BH3/(2×2)-O/Ru(0001) with a quarter monolayer of hcp-site O (molecularly adsorbed at 0.99 per nm²) was studied in rev-vdW-DF2 (remark: at best metastable, as a reacted form is lower in r2SCAN+rVV10), where its shortest bond length between an B atom of the adsorbate and an Ru atom of the surface equals 2.18 Å.
A Si atom (bonded to 4 C at 1.80 to 1.87 Å; bonded to the added C; 3.5 Å into the 4H-SiC from the interface at the C face (000-1) of 4H-SiC) at interstitial C (charge +1; spin moment 1 μB; 5.3 Å into the 4H-SiC from the interface at the C face (000-1) of 4H-SiC) in a stack of 4H-SiC/SiO2 heterostructure formed on the polar faces was studied in HSE06 ΔSCF (remark: atoms' shifts narrowly missed their lab check; one small model of the interface; the mean of any spin-split line; the frozen core made Si's shifts 12% too large in test molecules), where its Si 2p binding energy shift with respect to the average in the interior of defect-free 4H-SiC equals 0.50 eV.
Within r²SCAN+SOC, Cu2 Si2 Y1 (I4/mmm, #139) (structure optimized with r2SCAN) is found to have an average Fermi velocity of 8.33 ×10⁵ m/s.
an interstitial N2 molecule in amorphous In-Ga oxide (In:Ga = 2:1) (at a site beside a void where it rests at charge 0 as an N2 molecule, with N bonded to In at 2.58 Å, and N bonded to no metal, Fermi level at the conduction band minimum, against N2 gas) was studied in DD-PBE0 (remark: a learned potential made the glass; not checked against measurements; without dispersion; one site in one model; includes a lasting rearrangement of the glass), where its defect formation energy, q = 0 equals 1.07 eV.
Within ωB97M-V//ωB97X-D3(BJ), the gas-phase dissociation RuClBr3⁻ → RuClBr2⁻ + Br (remark: not checked against measurements; a ground state's spin is unsure) is found to have a ΔE_diss(0 K) of 2.04 eV.
Within ωB97M-V//ωB97X-D3(BJ), the gas-phase dissociation SnCl2(OMe2)⁻ (in loosely held pieces) → SnCl2⁻ + Me2O (remark: not checked against measurements) is found to have a ΔE_diss(0 K) of 0.26 eV.
Cu-for-Ru substitution in amorphous Ru50Ti50 (site average) was studied in PBEsol on r²SCAN geometries (remark: not checked against measurements; a learned potential made the glass; sites were chosen for an easy hop of the host's atom), where its solute–vacancy binding energy for an adjacent Ru vacancy (positive = attraction) equals -0.16 eV and its jump barrier into an adjacent ruthenium vacancy equals 0.44 eV.
Within r²SCAN + a Boltzmann size-effect model, Ca2MgPt2 (Immm) ((101) top surface, current in that plane and perpendicular to [11-1], single crystal with fully diffuse surfaces) (remark: not checked against measurements; its bulk resistivity comes from a calculation that missed its lab check) is found to have a film resistivity ρ at t = 5 nm, T = 295 K of 21.2 uOhm cm, a film resistivity ρ at t = 10 nm, T = 295 K of 15.7 uOhm cm and a film resistivity ρ at t = 20 nm, T = 295 K of 12.5 uOhm cm.
Within B2GP-PLYP-D3(BJ)//ωB97X-D3(BJ), the gas-phase dissociative electron attachment e⁻ + AlMe2(SiH3) → AlMe2 + SiH3⁻ (remark: not checked against measurements) is found to have an Eth (thermochemical, 0 K) of 1.72 eV.
Within PBEsol (partly with r²SCAN force constants) + T-matrix and Boltzmann transport, a substitutional Se impurity at the N site (SeN) in Al1 N1 (1E20 defects/cc, defect charge +1, free-carrier scattering off) (remark: the same calculation in r2SCAN missed its lab check on dopants that give free carriers; the defect's scattering is probably a little low) is found to have an in-plane (⊥ c) lattice thermal conductivity at 300 K of 119 W/(m·K) and a lattice contribution to the thermal conductivity in the c direction at 300 K of 117 W/(m·K).
The (111) CTB in Al1 Ti1 (P4/mmm, #123) (compressed by 3% perpendicular to the plane, with the work term for that constant stress included) was studied in r²SCAN (remark: rough), where its expansion normal to the fault plane equals -0.02 Å.
A Zn atom (bonded to 5 O at 1.95 to 2.13 Å) in low-density a-InGaZnO4 (ρ = 4.75 g/cm³) (pristine, quenched model 1) was studied in r²SCAN with semicore states (remark: such values missed their lab check; a learned potential made the glass), where its ⁶⁷Zn quadrupole coupling constant (C_Q) equals 19.6 MHz.
A surface Ir atom (bonded to 9 Ir, and to Cl of the adsorbate; 0.1 Å above the adsorbate-free surface's top heavy atom; one of 2 alike) beside intact adsorbed MoOCl4 on bare Ir(111) (coverage 0.98 per nm²) was studied in r²SCAN+rVV10 (remark: partly dissociated, with a bond stretched by over 18%; at best metastable, as a reacted form is lower), where its Ir-Ir bond length (min) equals 2.68 Å, its longest Ir-Ir bond distance equals 2.79 Å and its Ir–Cl bond length to the adsorbate equals 2.38 Å.
Within r²SCAN+rVV10, the surface formed by adsorbing HCl on bare MgO(100) at an areal density of 8.5 nm⁻² (surface area of 1.41 nm² per cell) (remark: a rebuilt layer, which a real surface needn't reach) is found to have an average net charge from Bader analysis per added Cl atom coordinated by 2 Mg and located over 0.6 Å lower than at least one of them of -0.86 e and an average distance between added Cl and its bonded Mg neighbors (2 in all, at least one more than 0.6 Å above it) of 2.428 Å.
The Co interstitial (Co_{i}) in tetragonal ZrO2 (at the chemical-potential limit giving the lowest formation energy, Δμ(Co) = 0 eV (elemental reference)) was studied in r²SCAN with HSE06 band edges (remark: a lower state may be missing; an unsure finite-size correction; not checked against measurements), where its energy of formation for net charge +7 with the electron chemical potential at the VBM equals -11.15 eV, its energy of formation for net charge +6 with the electron chemical potential at the VBM equals -10.67 eV and its energy of formation for net charge +4 with the electron chemical potential at the VBM equals -7.50 eV.
Mo1 Ni1 P8 (P-31c, #163) (structure optimized with r2SCAN) was studied in PBEsol, where its ρλ along the a axis at constant λ equals 66.3 ×10⁻¹⁶ Ω m², its ρλ along the c axis at constant λ equals 56.0 ×10⁻¹⁶ Ω m² and its ρ·λ (constant-MFP model, with ρ taken as 3/Tr σ) equals 62.5 ×10⁻¹⁶ Ω m².